First-principles data

| Compound | Symmetry | Case | Method | Remark | CBM effective mass [m₀] | experiment |
|---|---|---|---|---|---|---|
| orthorhombic LaS6Sc3 | Imm2, no. 44 | - | DFT-PBEsol | - | 0.60 | - |
| C6H3F3 | C2/c | at 6 GPa | rVV10 | - | 2.78 | - |
| orthorhombic O3W | Pbcn, no. 60 | -3% biaxial strain in the (001) plane, other dimensions held | DFT-r2SCAN | doubtful: the result may have an error that comes from the set-up or the analysis | 0.53 | unstrained O3W (P21/c): electron mass = 0.9 m_e (298 K, approximate value) |
| tetragonal GeO3Ti | P4mm, no. 99 | at 12 GPa | AM05 | doubtful | 0.90 | - |
| tetragonal Ag2BrCl3Cs3I | I-4m2, no. 119 | - | DFT-PBEsol | - | 0.36 | - |
| triclinic AsInS3Se | P1, no. 1 | - | mTASK | - | 1.14 | - |
| rhombohedral C6Si5Sn | R3, no. 146 | - | r²SCAN+rVV10 | - | 0.38 | - |
| monoclinic S | P2_1/c, no. 14 | -2.4% uniaxial strain along [001] | r²SCAN+D3(BJ) | - | 0.80 | - |